Computed values

- InGaZnO$_{4}$ (P2/m, no. 10), gold atom occupying a gallium lattice site, Ga and Zn ordered in rows, charge -1, spin 1/2, about Cs symmetry, nucleus: Au with 5 O at 2.07 to 2.35 Å, part of the defect and with the most spin: r²SCAN on HSE06 geometries (remark: transition-metal guests' couplings missed their lab check; the orbital term is left out, and may be large) A$_{iso}$(¹⁹⁷Au) 17.8 MHz, ¹⁹⁷Au anisotropic hyperfine coupling b (A$_{∥}$ = a + 2b) 21.7 MHz
- C (Fd-3m), Au on C's site, charge +2, spin 1/2, about C3v symmetry, nucleus: Au with 7 C at 1.89 to 2.54 Å, part of the defect, 1.89 Å from the atom with the most spin: DD-PBE0 on HSE06 geometries (remark: transition-metal guests' couplings missed their lab check; the orbital term is left out, and may be large) A$_{iso}$(¹⁹⁷Au) -31.4 MHz, ¹⁹⁷Au anisotropic hyperfine coupling b (A$_{∥}$ = a + 2b) 38.7 MHz